Relaxed structures from a DFT study of the reaction O-H* + Si2Cl6 → O-Si(SiCl3)Cl2* + HCl (first ligand exchange; SiCl3 = trichlorosilyl) on amorphous HfO2 with 6.7 OH per nm²

They can include metastable forms, forms that only their symmetry keeps from distorting, and reference structures, such as a clean host or a free molecule. Many lattices were held, and may come from another functional. Learned potentials proposed many of the starting structures, and made any amorphous part.

A slab (5 Cl, 13 H, 28 Hf, 63 O and 2 Si atoms), relaxed in r2SCAN+rVV10 with the first 49 atoms held:
111
Lattice="11.0452 0 0 -0.3012 10.8186 0 0 0 30" pbc="T T F"
H 3.936 6.808 6
O 4.147 7.473 6.655
H 0.503 1.544 7.021
H 2.618 3.776 7.005
O 1.034 0.885 7.479
O 1.971 3.436 7.627
H 6.892 8.544 7.691
O 1.544 9.102 7.87
O 9.528 8.735 8.066
Hf 3.057 7.979 8.209
H 4.377 10.627 8.22
O 2.018 6.307 8.3
O 4.565 9.685 8.312
O 6.901 8.257 8.61
Hf -0.088 9.996 8.559
O 10.165 4.413 8.75
Hf 2.333 1.742 8.914
O 4.261 1.958 8.916
Hf 1.026 4.792 8.981
H 6.879 6.044 8.958
O 9.872 0.572 9.287
O 6.962 5.309 9.578
O 7.571 2.533 9.751
Hf 8.725 8.243 9.782
O 1.72 0.124 9.932
Hf 5.617 9.168 10.042
O 1.548 3.061 10.13
Hf 8.717 4.309 10.109
O 3.958 7.954 10.117
Hf 5.618 2.347 10.356
O 9.403 6.454 10.389
O 10.53 9.066 10.431
O 5.564 0.263 10.567
Hf 8.797 1.012 10.78
O 7.66 9.826 10.836
O 0.983 5.385 10.872
O 5.046 4.194 10.951
O 6.887 7.56 10.973
O 9.74 2.813 11.216
Hf 6.206 5.764 11.69
O 1.466 8.172 11.661
Hf 0.733 10.249 11.7
Hf -0.152 6.857 11.828
Hf 0.517 3.438 11.92
O 7.726 4.499 11.956
O 4.279 2.079 12.061
O 6.846 1.814 12.203
Hf 3.387 7.977 12.179
O 5.192 9.052 12.168
O 9.956 0.161 12.265
O 0.979 1.475 12.335
O 4.177 6.112 12.33
O 2.798 10.171 12.549
Hf 5.157 0.301 12.633
O 10.298 5.035 12.591
Hf 7.389 8.702 12.74
Hf 4.024 4.007 12.76
O 9.411 8.094 12.777
O 2.09 3.859 13.159
O 6.755 6.876 13.47
O 6.688 10.459 13.485
Hf 7.475 3.126 13.618
O 5.766 4.249 13.619
O 0.454 9.907 13.727
O 0.39 6.869 13.91
Hf 10.793 1.063 13.99
O -0.07 3.157 14.23
O 3.026 8.104 14.237
O 8.863 1.731 14.258
O 4.423 0.17 14.524
Hf 10.217 5.157 14.577
Hf 10.16 8.601 14.738
O 8.271 4.701 14.792
O 7.965 8.775 14.819
Hf 2.254 10.086 14.755
H 5.767 4.896 14.922
O 3.196 5.166 15.01
Hf 7.921 0.131 15.138
O 1.578 1.222 15.064
O 6.566 1.862 15.095
Hf 1.855 3.326 15.164
O 3.896 2.851 15.354
Hf 7.404 6.703 15.374
Hf 1.931 6.798 15.361
O 9.639 10.525 15.393
O 9.448 6.852 15.589
O 0.745 5.06 15.816
O 5.847 5.337 15.85
O 1.002 8.607 15.85
Hf 4.95 1.293 16.111
O 3.132 10.643 16.698
O 6.248 10.678 16.692
Hf 4.174 4.612 16.784
O 6.396 7.803 16.755
H 6.157 9.724 16.924
H 5.544 7.454 17.039
O 3.035 6.472 17.126
O 2.325 3.601 17.254
H 2.564 10.632 17.474
O 5.057 2.778 17.605
H 1.651 4.172 17.643
H 3.1 6.966 17.951
Cl 8.371 5.239 18.058
H 5.521 2.909 18.436
O 4.916 5.288 18.589
Cl 8.468 8.385 19.201
Si 7.771 6.511 19.573
Cl 4.53 8.112 19.611
Si 5.44 6.25 19.726
Cl 8.683 5.843 21.272
Cl 5.011 5.512 21.584

A slab (5 Cl, 13 H, 28 Hf, 63 O and 2 Si atoms), relaxed in r2SCAN+rVV10 with the first 49 atoms held:
111
Lattice="11.0452 0 0 -0.3012 10.8186 0 0 0 30" pbc="T T F"
H 3.936 6.808 6
O 4.147 7.473 6.655
H 0.503 1.544 7.021
H 2.618 3.776 7.005
O 1.034 0.885 7.479
O 1.971 3.436 7.627
H 6.892 8.544 7.691
O 1.544 9.102 7.87
O 9.528 8.735 8.066
Hf 3.057 7.979 8.209
H 4.377 10.627 8.22
O 2.018 6.307 8.3
O 4.565 9.685 8.312
O 6.901 8.257 8.61
Hf -0.088 9.996 8.559
O 10.165 4.413 8.75
Hf 2.333 1.742 8.914
O 4.261 1.958 8.916
Hf 1.026 4.792 8.981
H 6.879 6.044 8.958
O 9.872 0.572 9.287
O 6.962 5.309 9.578
O 7.571 2.533 9.751
Hf 8.725 8.243 9.782
O 1.72 0.124 9.932
Hf 5.617 9.168 10.042
O 1.548 3.061 10.13
Hf 8.717 4.309 10.109
O 3.958 7.954 10.117
Hf 5.618 2.347 10.356
O 9.403 6.454 10.389
O 10.53 9.066 10.431
O 5.564 0.263 10.567
Hf 8.797 1.012 10.78
O 7.66 9.826 10.836
O 0.983 5.385 10.872
O 5.046 4.194 10.951
O 6.887 7.56 10.973
O 9.74 2.813 11.216
Hf 6.206 5.764 11.69
O 1.466 8.172 11.661
Hf 0.733 10.249 11.7
Hf -0.152 6.857 11.828
Hf 0.517 3.438 11.92
O 7.726 4.499 11.956
O 4.279 2.079 12.061
O 6.846 1.814 12.203
Hf 3.387 7.977 12.179
O 5.192 9.052 12.168
O 9.957 0.161 12.264
O 0.98 1.475 12.336
O 4.177 6.111 12.33
O 2.795 10.169 12.546
Hf 5.159 0.301 12.63
O 10.297 5.035 12.59
Hf 7.385 8.701 12.74
Hf 4.028 4.006 12.767
O 9.41 8.091 12.781
O 2.09 3.868 13.16
O 6.74 6.884 13.468
O 6.688 10.461 13.485
Hf 7.478 3.126 13.616
O 5.772 4.251 13.622
O 0.451 9.904 13.727
O 0.393 6.867 13.912
Hf 10.791 1.062 13.988
O -0.07 3.156 14.224
O 3.022 8.103 14.239
O 8.863 1.73 14.261
O 4.42 0.157 14.517
Hf 10.222 5.152 14.575
Hf 10.158 8.598 14.739
O 8.275 4.705 14.792
O 7.956 8.77 14.817
Hf 2.25 10.078 14.752
H 5.801 4.878 14.942
O 3.209 5.179 15.015
Hf 7.919 0.131 15.139
O 1.574 1.222 15.065
O 6.566 1.861 15.095
Hf 1.856 3.319 15.16
O 3.898 2.856 15.326
Hf 7.415 6.7 15.372
Hf 1.93 6.796 15.369
O 9.635 10.521 15.389
O 9.457 6.845 15.595
O 0.751 5.055 15.812
O 5.88 5.316 15.871
O 0.999 8.606 15.852
Hf 4.939 1.292 16.095
O 3.118 10.651 16.693
O 6.237 10.676 16.687
Hf 4.179 4.618 16.779
O 6.572 7.757 16.865
H 6.16 9.73 16.945
O 2.331 3.592 17.245
O 2.999 6.434 17.155
H 5.997 7.293 17.485
H 2.529 10.687 17.454
O 5.006 2.759 17.605
H 1.655 4.165 17.628
H 3.112 6.901 17.987
Cl 9.006 5.4 18.245
H 5.581 2.774 18.378
O 4.973 5.369 18.54
Cl 7.818 2.492 19.287
Si 7.929 4.501 19.737
Si 5.783 5.415 19.895
Cl 6.033 7.347 20.533
Cl 4.858 4.345 21.378
Cl 8.965 4.687 21.477

A slab (5 Cl, 13 H, 28 Hf, 63 O and 2 Si atoms), relaxed in r2SCAN+rVV10 with the first 49 atoms held:
111
Lattice="11.0452 0 0 -0.3012 10.8186 0 0 0 30" pbc="T T F"
H 3.936 6.808 6
O 4.147 7.473 6.655
H 0.503 1.544 7.021
H 2.618 3.776 7.005
O 1.034 0.885 7.479
O 1.971 3.436 7.627
H 6.892 8.544 7.691
O 1.544 9.102 7.87
O 9.528 8.735 8.066
Hf 3.057 7.979 8.209
H 4.377 10.627 8.22
O 2.018 6.307 8.3
O 4.565 9.685 8.312
O 6.901 8.257 8.61
Hf -0.088 9.996 8.559
O 10.165 4.413 8.75
Hf 2.333 1.742 8.914
O 4.261 1.958 8.916
Hf 1.026 4.792 8.981
H 6.879 6.044 8.958
O 9.872 0.572 9.287
O 6.962 5.309 9.578
O 7.571 2.533 9.751
Hf 8.725 8.243 9.782
O 1.72 0.124 9.932
Hf 5.617 9.168 10.042
O 1.548 3.061 10.13
Hf 8.717 4.309 10.109
O 3.958 7.954 10.117
Hf 5.618 2.347 10.356
O 9.403 6.454 10.389
O 10.53 9.066 10.431
O 5.564 0.263 10.567
Hf 8.797 1.012 10.78
O 7.66 9.826 10.836
O 0.983 5.385 10.872
O 5.046 4.194 10.951
O 6.887 7.56 10.973
O 9.74 2.813 11.216
Hf 6.206 5.764 11.69
O 1.466 8.172 11.661
Hf 0.733 10.249 11.7
Hf -0.152 6.857 11.828
Hf 0.517 3.438 11.92
O 7.726 4.499 11.956
O 4.279 2.079 12.061
O 6.846 1.814 12.203
Hf 3.387 7.977 12.179
O 5.192 9.052 12.168
O 9.957 0.16 12.263
O 0.979 1.473 12.336
O 4.174 6.11 12.327
O 2.797 10.173 12.549
Hf 5.154 0.3 12.634
O 10.298 5.034 12.591
Hf 7.384 8.699 12.739
Hf 4.026 4.008 12.766
O 9.409 8.089 12.786
O 2.09 3.855 13.159
O 6.736 6.885 13.462
O 6.687 10.458 13.486
Hf 7.479 3.123 13.615
O 5.773 4.248 13.621
O 0.452 9.903 13.728
O 0.391 6.867 13.91
Hf 10.792 1.059 13.988
O -0.07 3.154 14.229
O 3.027 8.107 14.236
O 8.863 1.727 14.261
O 4.427 0.161 14.528
Hf 10.228 5.151 14.578
Hf 10.161 8.593 14.744
O 8.279 4.703 14.798
O 7.953 8.764 14.821
Hf 2.252 10.084 14.756
H 5.8 4.891 14.925
O 3.208 5.174 14.994
Hf 7.918 0.126 15.139
O 1.575 1.222 15.065
O 6.567 1.857 15.092
Hf 1.858 3.321 15.163
O 3.902 2.856 15.335
Hf 7.43 6.699 15.367
Hf 1.936 6.798 15.36
O 9.634 10.517 15.388
O 9.467 6.837 15.612
O 0.759 5.052 15.81
O 1.004 8.608 15.849
O 5.878 5.335 15.853
Hf 4.945 1.302 16.108
O 3.118 10.666 16.701
O 6.248 10.689 16.703
Hf 4.189 4.629 16.76
O 6.664 7.691 16.932
H 6.167 9.762 17.009
O 3.013 6.456 17.127
O 2.354 3.595 17.245
H 6.104 7.197 17.543
H 2.534 10.691 17.465
O 5.069 2.79 17.596
H 1.695 4.157 17.671
H 3.134 6.992 17.918
H 5.577 2.903 18.405
O 4.956 5.338 18.55
Cl 4.301 8.887 19.37
Si 4.73 5.506 20.106
Cl 2.747 5.267 20.606
Cl 7.268 8.051 20.584
Si 5.274 7.68 20.737
Cl 5.819 4.137 21.178
Cl 4.636 8.179 22.601

A slab (5 Cl, 13 H, 28 Hf, 63 O and 2 Si atoms), relaxed in r2SCAN+rVV10 with the first 49 atoms held:
111
Lattice="11.0452 0 0 -0.3012 10.8186 0 0 0 30" pbc="T T F"
H 3.936 6.808 6
O 4.146 7.474 6.655
H 0.503 1.544 7.021
H 2.618 3.776 7.006
O 1.034 0.885 7.479
O 1.971 3.436 7.627
H 6.892 8.544 7.691
O 1.544 9.102 7.87
O 9.528 8.735 8.066
Hf 3.057 7.979 8.209
H 4.377 10.627 8.22
O 2.018 6.307 8.3
O 4.565 9.685 8.312
O 6.901 8.256 8.61
Hf -0.088 9.996 8.558
O 10.165 4.413 8.75
Hf 2.333 1.742 8.914
O 4.261 1.958 8.916
Hf 1.026 4.792 8.981
H 6.879 6.044 8.958
O 9.872 0.572 9.287
O 6.962 5.309 9.578
O 7.57 2.533 9.751
Hf 8.725 8.243 9.782
O 1.72 0.124 9.932
Hf 5.617 9.168 10.042
O 1.548 3.061 10.13
Hf 8.717 4.309 10.109
O 3.958 7.954 10.117
Hf 5.618 2.347 10.356
O 9.403 6.454 10.39
O 10.53 9.066 10.431
O 5.564 0.263 10.567
Hf 8.797 1.012 10.78
O 7.66 9.826 10.836
O 0.983 5.385 10.872
O 5.046 4.194 10.951
O 6.887 7.56 10.973
O 9.74 2.813 11.216
Hf 6.206 5.764 11.69
O 1.466 8.172 11.661
Hf 0.732 10.249 11.7
Hf -0.152 6.857 11.828
Hf 0.517 3.438 11.92
O 7.726 4.499 11.956
O 4.279 2.08 12.061
O 6.846 1.814 12.203
Hf 3.387 7.977 12.179
O 5.192 9.052 12.168
O 9.96 0.162 12.262
O 0.981 1.476 12.336
O 4.177 6.114 12.328
O 2.798 10.171 12.549
Hf 5.161 0.302 12.633
O 10.299 5.038 12.593
Hf 7.39 8.699 12.742
Hf 4.02 4.005 12.753
O 9.413 8.096 12.781
O 2.087 3.862 13.159
O 6.765 6.874 13.474
O 6.69 10.458 13.485
Hf 7.479 3.13 13.616
O 5.767 4.252 13.596
O 0.453 9.909 13.728
O 0.391 6.873 13.916
Hf 10.795 1.066 13.989
O -0.071 3.161 14.233
O 3.022 8.106 14.241
O 8.864 1.733 14.251
O 4.421 0.174 14.521
Hf 10.215 5.16 14.58
Hf 10.159 8.602 14.742
O 8.27 4.706 14.785
O 7.965 8.775 14.827
Hf 2.253 10.088 14.752
H 5.758 4.911 14.866
O 3.186 5.179 15.007
Hf 7.921 0.137 15.136
O 1.579 1.23 15.064
O 6.567 1.872 15.09
Hf 1.854 3.332 15.164
O 3.903 2.866 15.337
Hf 7.401 6.71 15.389
Hf 1.925 6.805 15.372
O 9.638 10.529 15.392
O 9.449 6.853 15.6
O 0.741 5.064 15.824
O 5.832 5.348 15.798
O 0.999 8.614 15.857
Hf 4.947 1.301 16.103
O 6.322 7.819 16.728
O 3.124 10.658 16.693
O 6.232 10.687 16.671
Hf 4.187 4.621 16.762
H 5.442 7.471 16.917
H 6.122 9.733 16.896
O 3.045 6.465 17.141
O 2.336 3.612 17.251
H 2.548 10.667 17.464
O 5.039 2.778 17.611
H 1.657 4.186 17.629
Cl 8.106 5.379 18.048
H 3.157 6.932 17.976
H 5.471 2.848 18.467
O 5.068 5.398 18.466
Si 6.415 5.768 19.204
Cl 8.128 9.038 19.166
Cl 4.773 8.969 19.315
Si 6.512 8.017 19.876
Cl 6.667 4.576 20.859
Cl 6.588 8.13 21.913

A slab (5 Cl, 13 H, 28 Hf, 63 O and 2 Si atoms), relaxed in r2SCAN+rVV10 with the first 49 atoms held:
111
Lattice="11.0452 0 0 -0.3012 10.8186 0 0 0 30" pbc="T T F"
H 3.936 6.808 6
O 4.147 7.474 6.655
H 0.503 1.544 7.021
H 2.618 3.776 7.006
O 1.034 0.885 7.479
O 1.971 3.436 7.627
H 6.892 8.544 7.691
O 1.544 9.103 7.87
O 9.528 8.735 8.066
Hf 3.057 7.979 8.209
H 4.377 10.627 8.22
O 2.018 6.307 8.3
O 4.565 9.685 8.312
O 6.901 8.257 8.61
Hf -0.088 9.996 8.559
O 10.165 4.413 8.75
Hf 2.333 1.742 8.914
O 4.261 1.959 8.916
Hf 1.026 4.792 8.981
H 6.879 6.044 8.958
O 9.872 0.572 9.287
O 6.962 5.309 9.578
O 7.571 2.533 9.751
Hf 8.725 8.243 9.782
O 1.72 0.124 9.932
Hf 5.617 9.168 10.042
O 1.548 3.061 10.13
Hf 8.717 4.309 10.109
O 3.958 7.954 10.117
Hf 5.618 2.347 10.356
O 9.403 6.454 10.39
O 10.53 9.066 10.431
O 5.564 0.263 10.567
Hf 8.797 1.012 10.78
O 7.66 9.826 10.836
O 0.983 5.385 10.872
O 5.046 4.194 10.951
O 6.887 7.56 10.973
O 9.74 2.813 11.216
Hf 6.206 5.764 11.69
O 1.466 8.172 11.661
Hf 0.733 10.249 11.7
Hf -0.152 6.857 11.828
Hf 0.517 3.438 11.92
O 7.726 4.499 11.956
O 4.279 2.08 12.061
O 6.846 1.814 12.203
Hf 3.387 7.977 12.179
O 5.192 9.052 12.168
O 9.959 0.162 12.263
O 0.98 1.476 12.336
O 4.177 6.114 12.329
O 2.797 10.17 12.549
Hf 5.163 0.303 12.632
O 10.3 5.038 12.594
Hf 7.391 8.699 12.742
Hf 4.02 4.005 12.754
O 9.412 8.095 12.78
O 2.087 3.861 13.159
O 6.765 6.875 13.474
O 6.691 10.458 13.484
Hf 7.479 3.131 13.616
O 5.767 4.253 13.598
O 0.453 9.908 13.728
O 0.391 6.873 13.916
Hf 10.794 1.066 13.989
O -0.071 3.161 14.234
O 3.023 8.105 14.241
O 8.864 1.733 14.252
O 4.421 0.172 14.52
Hf 10.215 5.16 14.581
Hf 10.159 8.602 14.742
O 8.27 4.707 14.786
O 7.967 8.776 14.825
Hf 2.253 10.088 14.751
H 5.76 4.912 14.868
O 3.187 5.176 15.005
Hf 7.921 0.137 15.135
O 1.579 1.229 15.063
O 6.567 1.872 15.09
Hf 1.854 3.331 15.164
O 3.903 2.864 15.338
Hf 7.4 6.712 15.389
Hf 1.926 6.804 15.371
O 9.639 10.529 15.393
O 9.449 6.854 15.6
O 0.742 5.065 15.824
O 5.833 5.348 15.801
O 1 8.613 15.856
Hf 4.948 1.298 16.103
O 6.309 7.83 16.713
O 3.122 10.658 16.692
O 6.231 10.683 16.669
Hf 4.188 4.616 16.76
H 5.425 7.486 16.892
H 6.121 9.726 16.884
O 3.052 6.466 17.138
O 2.335 3.613 17.252
H 2.545 10.668 17.462
O 5.037 2.773 17.611
H 1.657 4.19 17.626
H 3.168 6.934 17.971
Cl 8.106 5.436 18.057
H 5.468 2.845 18.468
O 5.066 5.383 18.471
Si 6.403 5.78 19.21
Cl 8.045 9.083 19.218
Cl 4.693 8.95 19.282
Si 6.435 8.029 19.888
Cl 6.686 4.591 20.861
Cl 6.451 8.136 21.927

A slab (5 Cl, 13 H, 28 Hf, 63 O and 2 Si atoms), relaxed in r2SCAN+rVV10 with the first 49 atoms held:
111
Lattice="11.0452 0 0 -0.3012 10.8186 0 0 0 30" pbc="T T F"
H 3.936 6.808 6
O 4.146 7.474 6.655
H 0.503 1.544 7.021
H 2.618 3.776 7.006
O 1.034 0.885 7.479
O 1.971 3.436 7.627
H 6.892 8.544 7.691
O 1.544 9.102 7.87
O 9.528 8.735 8.066
Hf 3.057 7.979 8.209
H 4.377 10.627 8.22
O 2.018 6.307 8.3
O 4.565 9.685 8.312
O 6.901 8.256 8.61
Hf -0.088 9.996 8.558
O 10.165 4.413 8.75
Hf 2.333 1.742 8.914
O 4.261 1.958 8.916
Hf 1.026 4.792 8.981
H 6.879 6.044 8.958
O 9.872 0.572 9.287
O 6.962 5.309 9.578
O 7.57 2.533 9.751
Hf 8.725 8.243 9.782
O 1.72 0.124 9.932
Hf 5.617 9.168 10.042
O 1.548 3.061 10.13
Hf 8.717 4.309 10.109
O 3.958 7.954 10.117
Hf 5.618 2.347 10.356
O 9.403 6.454 10.39
O 10.53 9.066 10.431
O 5.564 0.263 10.567
Hf 8.797 1.012 10.78
O 7.66 9.826 10.836
O 0.983 5.385 10.872
O 5.046 4.194 10.951
O 6.887 7.56 10.973
O 9.74 2.813 11.216
Hf 6.206 5.764 11.69
O 1.466 8.172 11.661
Hf 0.732 10.249 11.7
Hf -0.152 6.857 11.828
Hf 0.517 3.438 11.92
O 7.726 4.499 11.956
O 4.279 2.08 12.061
O 6.846 1.814 12.203
Hf 3.387 7.977 12.179
O 5.192 9.052 12.168
O 9.968 0.175 12.255
O 0.995 1.486 12.342
O 4.181 6.119 12.344
O 2.788 10.185 12.55
Hf 5.16 0.299 12.633
O 10.286 5.04 12.585
Hf 7.387 8.693 12.745
Hf 4.042 3.973 12.81
O 9.409 8.103 12.807
O 2.079 3.972 13.145
O 6.761 6.878 13.458
O 6.713 10.464 13.472
Hf 7.48 3.141 13.588
O 5.805 4.311 13.613
O 0.443 9.91 13.727
O 0.395 6.866 13.912
Hf 10.787 1.07 13.983
O -0.058 3.163 14.199
O 3.008 8.115 14.241
O 8.861 1.75 14.277
O 4.467 0.06 14.531
Hf 10.252 5.153 14.572
O 8.288 4.725 14.809
Hf 10.155 8.613 14.763
Hf 2.246 10.087 14.753
H 5.729 4.972 14.933
O 7.908 8.745 14.865
O 6.536 1.874 15.003
O 3.883 2.83 14.981
Hf 7.894 0.152 15.138
O 1.556 1.232 15.069
Hf 1.874 3.338 15.118
O 3.205 5.234 15.088
Hf 7.477 6.641 15.347
Hf 1.918 6.813 15.369
O 9.606 10.529 15.363
O 9.498 6.833 15.605
O 0.759 5.039 15.825
O 5.837 5.427 15.851
O 0.988 8.64 15.852
Hf 4.875 1.407 15.983
O 6.509 0.031 16.713
O 3.088 10.775 16.69
Hf 4.182 4.806 16.889
H 5.988 10.014 17.147
O 2.444 3.536 17.182
O 2.956 6.579 17.188
O 7.06 7.404 17.204
H 2.754 0.112 17.397
O 5.075 2.896 17.442
H 1.736 4.009 17.637
H 3.028 7.126 17.975
H 5.481 2.983 18.31
Cl 9.282 9.069 18.38
Si 7.817 7.633 18.57
O 4.785 5.252 18.702
Cl 4.628 9.116 19.161
Cl 8.708 5.94 19.3
H 4.702 5.845 19.448
Si 6.298 8.438 20.168
Cl 7.033 9.992 21.258
Cl 5.654 6.999 21.475
